First-principles data

- tetragonal VBa3O5 (I4/mcm): optPBE-vdW largest spin moment on one atom 0.834 μB